Computed values

transition-state theory on rev-vdW-DF2//r2SCAN+rVV10 run on TiN(111), with a full layer of O in the places of the next N, and H on one O in three, carrying the product of O-H* + RuCp2 → O-Ru(C5H5)* + CpH, reaction Ru(C5H5)* + H2 → RuH* + CpH, 0.93 nm² cell, gas at 10 Pa (remark: not checked against measurements; a higher saddle may lie on the way; an unconfirmed saddle; its electronic state is in doubt; the saddle covers only an earlier part of the step; with estimated vibrations) finished: log10 of net reaction events per site per second at 150 °C, disregarding competing reactions = -28.8, log10 of net reaction events per site per second at 250 °C, disregarding competing reactions = -22.0, log10 of net reaction events per site per second at 350 °C, disregarding competing reactions = -17.4, log10 of net reaction events per site per second at 450 °C, disregarding competing reactions = -14.1
transition-state theory on ωB97M-V//r2SCAN+rVV10 run on amorphous SiO2 with 4.1 OH per nm², reaction O-H* + HfCp2Cl2 → O-Hf(C5H5)Cl2* + CpH (HfCp2Cl2 = dichlorobis(cyclopentadienyl)hafnium) at a full inhibitor layer of acetic acid (bound by AcOH + OH* → C2H3O2* + H2O; 3.4 per nm²), less one molecule per cell,, 1.45 nm² cell, gas at 10 Pa (remark: not checked against measurements; one patch of a glass that a learned potential made; the slab has a lower form; with estimated vibrations) finished: log10 of net reaction events per site per second at 150 °C, disregarding competing reactions = -13.2, log10 of net reaction events per site per second at 250 °C, disregarding competing reactions = -11.3, log10 of net reaction events per site per second at 350 °C, disregarding competing reactions = -10.0
transition-state theory on r2SCAN+rVV10 run on bare Ru(0001), reaction Hf(OtBu)4 → Hf(OtBu)3* + OtBu* (Hf(OtBu)4 = tetrakis(tert-butoxo)hafnium) at a full inhibitor layer of butanal (bound by butanal → C4H7O* + ½ H2; 3.8 per nm²), 1.57 nm² cell, gas at 10 Pa (remark: not checked against measurements; the inhibitors move aside, over an unknown barrier; the product can fall back, so it assumes a further step that takes 1 s; with estimated vibrations) finished: log10 of net reaction events per site per second at 150 °C, disregarding competing reactions = -28.5, log10 of net reaction events per site per second at 250 °C, disregarding competing reactions = -24.6, log10 of net reaction events per site per second at 350 °C, disregarding competing reactions = -23.4
transition-state theory on optB88-vdW//r2SCAN+rVV10 run on bare W(110) surface, reaction HfCp(NMe2)3 → C11H22HfN3* + H* (by C-H scission; HfCp(NMe2)3 = (cyclopentadienyl)tris(dimethylamido)hafnium) at a full inhibitor layer of trimethylamine (bound by NMe3 → C3H8N* + ½ H2; 3.4 per nm²), cell footprint 1.48 nm², gas pressure set to 10 Pa (remark: not checked against measurements; a product has no bond to the surface, and might desorb; assumes that the H is carried off; the inhibitors move aside, over an unknown barrier; with estimated vibrations) finished: log10 of net reaction events per site per second at 150 °C, disregarding competing reactions = -15.7, log10 of net reaction events per site per second at 250 °C, disregarding competing reactions = -14.0, log10 of net reaction events per site per second at 350 °C, disregarding competing reactions = -12.9
transition-state theory on ωB97M-V//r2SCAN+rVV10 run on a-HfO2 (6.7 OH/nm²), reaction Hf(NMe2)4 → HfC8H24N4(H)* (in which the surface's O-H bond parts, with what it took from the surface in brackets; Hf(NMe2)4 = tetrakis(dimethylamido)hafnium) at a full inhibitor layer of pyrrole (bound by pyrrole + OH* → C4H4N* + H2O; 3.3 per nm²), less one molecule per cell,, cell footprint 1.19 nm², gas pressure set to 10 Pa (remark: not checked against measurements; a product has no bond to the surface, and might desorb; from a constrained structure, not a true saddle; one patch of a glass that a learned potential made; the product can fall back, so it assumes a further step that takes 1 s; with estimated vibrations) finished: log10 of net reaction events per site per second at 150 °C, disregarding competing reactions = -0.6, log10 of net reaction events per site per second at 250 °C, disregarding competing reactions = -4.2, log10 of net reaction events per site per second at 350 °C, disregarding competing reactions = -6.9
transition-state theory on ωB97M-V//r2SCAN+rVV10 run on amorphous Si3N4 with 4.3 NH2 and 4.3 NH per nm², reaction N-H* + Ru(EtCp)2 → N-Ru(EtCp)* + EtCpH (Ru(EtCp)2 = bis(ethylcyclopentadienyl)ruthenium) at a full inhibitor layer of butylamine (bound by BuNH2 → C4H11N*; 1.7 per nm²), less one molecule per cell,, 1.16 nm² cell, gas at 10 Pa (remark: not checked against measurements; an unconfirmed saddle; its edge-sharing tetrahedra may be unusually reactive; one patch of a glass that a learned potential made; the separated products may be too high; the slab has a lower form; with estimated vibrations) finished: log10 of net reaction events per site per second at 150 °C, disregarding competing reactions = -24.0, log10 of net reaction events per site per second at 250 °C, disregarding competing reactions = -19.7, log10 of net reaction events per site per second at 350 °C, disregarding competing reactions = -16.8
transition-state theory on ωB97M-V//r2SCAN+rVV10 run on amorphous Al2O3 with 7.2 OH per nm², reaction C4H11OSi* + H* → C4H12OSi at a full inhibitor layer of butylsilane (bound by SiH3(nBu) + H* → SiC4H11* + H2; 2.7 per nm²), 1.11 nm² cell (remark: r2SCAN+rVV10 missed its lab check on layers' densities and losses; one patch of a glass that a learned potential made; the loss may only thin the layer; the reference surface relaxed to a lower form; the slab has a lower form) finished: log10 of net reaction events per site per second at 150 °C, disregarding competing reactions = -1.2, log10 of net reaction events per site per second at 250 °C, disregarding competing reactions = 2.7, log10 of net reaction events per site per second at 350 °C, disregarding competing reactions = 5.4, log10 of net reaction events per site per second at 450 °C, disregarding competing reactions = 7.2
transition-state theory on ωB97M-V//r2SCAN+rVV10 run on amorphous Ta2O5 with 4.7 OH per nm², reaction C5H7O2* + H* → Hacac at a full inhibitor layer of acetylacetone (enol) (bound by Hacac + OH* → C5H7O2* + H2O; 3.1 per nm²), 1.27 nm² cell (remark: r2SCAN+rVV10 missed its lab check on layers' densities and losses; a higher saddle may lie on the way; one patch of a glass that a learned potential made; other bonds change too; the loss may only thin the layer; the slab has a lower form) finished: log10 of net reaction events per site per second at 150 °C, disregarding competing reactions = -2.5, log10 of net reaction events per site per second at 250 °C, disregarding competing reactions = 0.5, log10 of net reaction events per site per second at 350 °C, disregarding competing reactions = 2.6, log10 of net reaction events per site per second at 450 °C, disregarding competing reactions = 4.1
transition-state theory on ωB97M-V//r2SCAN+rVV10 run on a-TiO2 (4.1 OH/nm²), reaction EtOH → OEt* + H* (by O-H scission; EtOH = ethanol), cell footprint 1.46 nm², gas pressure set to 10 Pa (remark: r2SCAN+rVV10 missed its lab check on sticking probabilities; one patch of a glass that a learned potential made; the product can fall back, so it assumes a further step that takes 1 s; the saddle may be that of another motion; with estimated vibrations) finished: log10 of net reaction events per site per second at 150 °C, disregarding competing reactions = -6.8, log10 of net reaction events per site per second at 250 °C, disregarding competing reactions = -7.7, log10 of net reaction events per site per second at 350 °C, disregarding competing reactions = -8.5, log10 of net reaction events per site per second at 450 °C, disregarding competing reactions = -9.1
transition-state theory on rev-vdW-DF2//r2SCAN+rVV10 run on ZnO(0001) (wurtzite, hydroxylated, bridging OH 5.6/nm²), reaction MoO2Cl2 → MoO2Cl* + Cl*, cell footprint 1.08 nm², gas pressure set to 10 Pa (remark: this method missed its lab check on sticking probabilities; a higher saddle may lie on the way; a lower path may exist; includes a rearrangement of the surface; other bonds change too; the polar slab has an unscreened field; the product can fall back, so it assumes a further step that takes 1 s) finished: log10 of net reaction events per site per second at 150 °C, disregarding competing reactions = 0.3, log10 of net reaction events per site per second at 250 °C, disregarding competing reactions = 0.3, log10 of net reaction events per site per second at 350 °C, disregarding competing reactions = 0.3, log10 of net reaction events per site per second at 450 °C, disregarding competing reactions = 0.3
transition-state theory on optB88-vdW//r2SCAN+rVV10 run on disordered RuO2 layer on Ru(0001), with 3.8 OH per nm² (a model of ruthenium's native oxide), reaction O-H* + Hf(NMe2)4 → O-Hf(NMe2)3* + HNMe2 (Hf(NMe2)4 = tetrakis(dimethylamido)hafnium) at a full inhibitor layer of (dimethylamino)trimethylsilane (bound by SiMe3(NMe2) + H* → SiC3H9* + C2H7N; 2.5 per nm²), 1.57 nm² cell, gas at 10 Pa (remark: not checked against measurements; a surface atom is drawn up, over an unknown barrier; from a constrained structure, not a true saddle; its electronic state is in doubt; one patch of a glass that a learned potential made; the separated products may be too high; the top may be a constrained point on the way into the layer; with estimated vibrations) finished: log10 of net reaction events per site per second at 150 °C, disregarding competing reactions = -8.5, log10 of net reaction events per site per second at 250 °C, disregarding competing reactions = -7.9, log10 of net reaction events per site per second at 350 °C, disregarding competing reactions = -7.5
transition-state theory on optB88-vdW//r2SCAN+rVV10 run on bare Mo(110), reaction MoCl5 → MoCl5* (between the inhibitors) at a full inhibitor layer of 1-hexyne (bound by BuCCH → C6H9* + ½ H2; 5.9 per nm²), less one molecule per cell,, 1.54 nm² cell, gas at 10 Pa (remark: not checked against measurements; from a constrained structure, not a true saddle; the adsorbed precursor is ionized, so this holds only at about one per cell; the product can fall back, so it assumes a further step that takes 1 s; the top may be a constrained point on the way into the layer; with estimated vibrations) finished: log10 of net reaction events per site per second at 250 °C, disregarding competing reactions = 0.0, log10 of net reaction events per site per second at 400 °C, disregarding competing reactions = -3.2, log10 of net reaction events per site per second at 550 °C, disregarding competing reactions = -5.1
transition-state theory on optB88-vdW//r2SCAN+rVV10 run on amorphous MoO3 with an OH density of 4.1 nm⁻², as a model of native Mo oxide, reaction Hf(NMe2)4 → Hf(NMe2)3* + NMe2* (Hf(NMe2)4 = tetrakis(dimethylamido)hafnium) at a full inhibitor layer of acetic acid (bound by AcOH + OH* → C2H3O2* + H2O; 4.1 per nm²), cell footprint 1.46 nm², gas pressure set to 10 Pa (remark: not checked against measurements; a lower path may exist; a structure isn't fully relaxed; from a constrained structure, not a true saddle; includes a rearrangement of the surface; one patch of a glass that a learned potential made; other bonds change too; the product can fall back, so it assumes a further step that takes 1 s; the reference layer relaxed to a lower form; with estimated vibrations) finished: log10 of net reaction events per site per second at 150 °C, disregarding competing reactions = -1.3, log10 of net reaction events per site per second at 250 °C, disregarding competing reactions = -3.5, log10 of net reaction events per site per second at 350 °C, disregarding competing reactions = -5.5
transition-state theory on optB88-vdW//r2SCAN+rVV10 run on bare Cu(111) surface, reaction [C4H9S]* + Hf(OtBu)4 → OtBu* + [C4H9S]Hf(OtBu)3* (Hf(OtBu)4 = tetrakis(tert-butoxo)hafnium) at a full inhibitor layer of butanethiol (bound by BuSH → C4H9S* + ½ H2; 6.1 per nm²), less one molecule per cell,, cell footprint 1.48 nm², gas pressure set to 10 Pa (remark: not checked against measurements; a higher saddle may lie on the way; a product has no bond to the surface, and might desorb; a surface atom is drawn up, over an unknown barrier; an inhibitor lifts off the surface, over an unknown barrier; an unconfirmed saddle; the product can fall back, so it assumes a further step that takes 1 s; the separated products may be too high; with estimated vibrations) finished: log10 of net reaction events per site per second at 150 °C, disregarding competing reactions = -29.9, log10 of net reaction events per site per second at 250 °C, disregarding competing reactions = -27.7, log10 of net reaction events per site per second at 350 °C, disregarding competing reactions = -26.3
transition-state theory on HSE06-D3(BJ)//r2SCAN+rVV10 run on Si(100)-(2×1), with one H on each dimer atom, reaction Mo(CO)6 → Mo(CO)5* + CO, 1.18 nm² cell, gas at 10 Pa (remark: r2SCAN+rVV10 missed its lab check on sticking probabilities) finished: log10 of net reaction events per site per second at 150 °C, disregarding competing reactions = -10.0, log10 of net reaction events per site per second at 250 °C, disregarding competing reactions = -7.9, log10 of net reaction events per site per second at 350 °C, disregarding competing reactions = -6.5, log10 of net reaction events per site per second at 450 °C, disregarding competing reactions = -5.4
transition-state theory on rev-vdW-DF2//r2SCAN+rVV10 run on wz-CoO(0001) with 5.7 bridging OH nm⁻², as a model of the native oxide on cobalt, reaction O-H* + Hf(NMe2)4 → O-Hf(NMe2)3* + HNMe2 (Hf(NMe2)4 = tetrakis(dimethylamido)hafnium) at a full inhibitor layer of aniline (bound by aniline + OH* → C6H6N* + H2O; 3.6 per nm²), less one molecule per cell,, cell footprint 1.40 nm², gas pressure set to 10 Pa (remark: not checked against measurements; other bonds change too; the reference layer relaxed to a lower form; this method nearly closes the oxide's gap; with estimated vibrations) finished: log10 of net reaction events per site per second at 150 °C, disregarding competing reactions = -7.5, log10 of net reaction events per site per second at 250 °C, disregarding competing reactions = -7.1, log10 of net reaction events per site per second at 350 °C, disregarding competing reactions = -6.8